Formula & System & Functional & Remark & Result \\
\hline
clean (110) facet of W & reaction MoCl5 → MoCl4* + Cl* at a full inhibitor layer of aniline (bound by aniline → C6H6N* + ½ H2; 2.0 per nm²), less one molecule per cell,, in-plane cell area 1.48 nm² & r2SCAN+rVV10 & - & reacting Mo-Cl distance at the transition state 2.91 Å; reacting Mo-W distance at the transition state 2.66 Å; reacting Cl-W distance at the transition state 2.46 Å \\
TiN(100) (clean surface) & reaction MoO2Cl2 → MoO2Cl* + Cl* at a full inhibitor layer of bis(dimethylamino)dimethylsilane (bound by SiMe2(NMe2)2 → SiC4H12N* + C2H6N*; 1.1 per nm²), less one molecule per cell,, in-plane cell area 1.78 nm² & r2SCAN+rVV10 & its electronic state is in doubt & reacting Mo-Cl distance at the transition state 3.91 Å; reacting Cl-Ti distance at the transition state 2.66 Å \\
clean (110) facet of Mo & reaction MoO2Cl2 → MoO2Cl* + Cl* at a full inhibitor layer of trichloro(propyl)silane (bound by Si(nPr)Cl3 → SiC3H7* + 3 Cl*; 2.0 per nm²), in-plane cell area 1.54 nm² & r2SCAN+rVV10 & the inhibitors move aside, over an unknown barrier & reacting Mo-Cl distance at the transition state (shorter of two) 2.93 Å; reacting Mo-Cl distance at the transition state (longer of two) 3.51 Å; reacting Mo-Mo distance at the transition state 3.84 Å \\